According to HSE06, the (010) surface plane of Zr2Ta3Ge4 in No. 14 (film thickness 6.9 Å) has a density of states within about 0.2 eV of the Fermi level of 0.467 states/eV per atom.
At the mBEEF level, pyroxene-type BiGaO3 (remark: doubtful: it includes the strain energy of another functional's geometry) shows an energy of formation of -1.69 eV/atom.
At the PET-OMat-S (machine-learned potential) level, W2Al5 in No. 127 shows a volume of 16.4 Å³/atom.
According to GGA-PBEsol, substitutional In on the Bi site in Ni5GaBi in No. 123 (1-in-4 replacement) has a density of states within about 0.4 eV of the Fermi level of 0.882 states/eV per atom.
At the optB88-vdW level, substitutional Al on the Cr site in AlB2-type chromium diboride in No. 191 (doped with 25% aluminum) shows a density of states within about 0.4 eV of the Fermi level of 0.447 states/eV per atom, a spin polarisation near the Fermi level of 30.73 %, a net spin moment of the cell of 4.292 μB and a largest spin moment on one atom of 1.479 μB.
According to r²SCAN+rVV10, TiAlTa2C4 in P2/m has a density of states within about 0.4 eV of the Fermi level of 0.206 states/eV per atom.
According to HISS, YCo4Ni8 in No. 12 has a density of states within about 0.4 eV of the Fermi level of 0.187 states/eV per atom, a spin polarisation near the Fermi level of 14.92 % and a largest spin moment on one atom of 2.165 μB.
According to PET-OMat-S (machine-learned potential), a neutral Ni antisite on the Ru site in RuNiCuAl3 in No. 156 (36-site supercell, all Δμ = 0 relative to the elemental phases) has a defect formation energy of -0.08 eV.